According to DFT (PBEsol), Cu at the Fe position (next to 9 Ni and 3 Pd) in Fe3CoPd2Ni6 intermetallic [Pm] (1 in every 6 substituted) has an electronic DOS in a window of about ±0.4 eV centered on the Fermi energy of 0.844 states/eV per atom, a spin polarization P close to the Fermi level of -50.23 %, a total spin magnetic moment of the cell of 25.88 μ_B and a maximum spin magnetic moment on a single atom of 2.906 μ_B.

At the DFT (PBEsol) level, V8Al3Ga intermetallic [Immm] shows an electronic DOS in a window of about ±0.4 eV centered on the Fermi energy of 0.980 states/eV per atom and an energy of mixing ΔE_mix (reference states: V2Ga and V2Al, both in space group I4/mmm) of 1.245 meV/atom.

At the DFT (PBEsol) level, a neutral missing Pt atom (12-fold site) in MgPt5Ga intermetallic [P4/mmm] (calculated in a cell of 28 atoms) shows an electronic DOS in a window of about ±0.4 eV centered on the Fermi energy of 0.694 states/eV per atom.

According to MS-PBEl, BaAg2Sn2 intermetallic [Fmmm] has an electronic DOS in a window of about ±0.4 eV centered on the Fermi energy of 0.387 states/eV per atom.